ordered Ag2In0.5Ga0.5 (C2/m, #12) / r2SCAN / unscreened plasma energy of the conduction electrons 7.64 eV / lowest unscreened intraband plasma energy over electric-field directions 7.07 eV / energy of the lowest plasmon mode 8.89 eV / negative of the ratio of the real to the imaginary part of the permittivity at 633 nm 0.97 / percentage of solar radiation absorbed by an opaque slab 22 % / visible light transmittance of a 10 nm film 27 %